At the r²SCAN level, a (0001)-oriented surface of ordered Hf₀.₅Ti₀.₅As (P6₃mc, hexagonal) (Ti termination above As) shows an electron work function of 3.77 eV.

According to r²SCAN, a (111)-oriented surface of SrLaRh₄ (F4̄3m, cubic) (Sr termination above 3 Rh) has an electron work function of 1.82 eV.

At the r²SCAN level, a (103)-oriented surface of LaScGe (I4/mmm, tetragonal) (Sc termination above Ge) shows an electron work function of 3.36 eV.

At the r²SCAN level, a (100)-oriented surface of Co₂VGa (Fm3̄m, cubic) (VGa termination above 2 Co) shows an electron work function of 4.14 eV.

At the r²SCAN level, a (101̄0)-oriented surface of ScAuGe (P6₃mc, hexagonal) (AuGe termination above 2 Sc) shows an electron work function of 4.82 eV.

At the r2SCAN+rVV10 level, a (001)-oriented surface of La₆P₃SeS₂ (C2/m, monoclinic) (La termination above S) shows an electron work function of 2.89 eV.

According to r2SCAN+rVV10, a (100)-oriented surface of CaLaBi₆ (P4/mmm, tetragonal) (a half layer of Bi termination above CaLaBi₂) has an electron work function of 4.06 eV.

According to r²SCAN, a (010)-oriented surface of NbCo₂B (P2₁/c, monoclinic) (2 Co termination above NbB) has an electron work function of 4.32 eV.